Task: estimate the DFT (PBEsol) result for trigonal Cs3RbK2BiAs (space group P3m1, #156).
Answer: electronic density of states near the Fermi level (within about 0.2 eV) 0.499 states/eV per atom

Task: estimate the PBEsol+SOC result for hexagonal EuPd5 (space group P6/mmm, #191).
Answer: electronic density of states near the Fermi level (within about 0.2 eV) 2.130 states/eV per atom, largest local magnetic moment (spin contribution) 6.353 μ_B and largest single-atom μ_orb (magnitude) 0.808 μ_B

Task: estimate the SOGGA11 result for Mn2NiMoO6 (space group R3) (at 6 GPa).
Answer: electronic density of states near the Fermi level (within about 0.2 eV) 0.543 states/eV per atom, near-EF spin polarization -41.90 % and largest local magnetic moment (spin contribution) 3.894 μ_B

Q: What does LDA (VWN)+SOC give for cubic HfC (space group Fm-3m, #225) (lattice parameters set to TiC values)?
A: The electronic density of states near the Fermi level (within about 0.2 eV) is 0.114 states/eV per atom.

Q: What does vdW-DF-C09 give for NbIr2Rh (space group Cmcm)?
A: The electronic density of states near the Fermi level (within about 0.2 eV) is 0.453 states/eV per atom.

Task: estimate the MS2 result for rhombohedral Ta6C3N (space group R3, #146).
Answer: electronic density of states near the Fermi level (within about 0.2 eV) 0.458 states/eV per atom

Task: estimate the DFT-LDA result for hexagonal ordered Sn0.5Ge0.5 (space group P63mc, #186).
Answer: electronic density of states near the Fermi level (within about 0.2 eV) 0.043 states/eV per atom

Q: What does r2SCAN meta-GGA give for tetragonal Fe2CrCSn (space group P4/mmm, #123) (-1% biaxial strain parallel to (001))?
A: The electronic density of states near the Fermi level (within about 0.2 eV) is 0.638 states/eV per atom, the near-EF spin polarization is -28.78 % and the largest local magnetic moment (spin contribution) is 2.160 μ_B.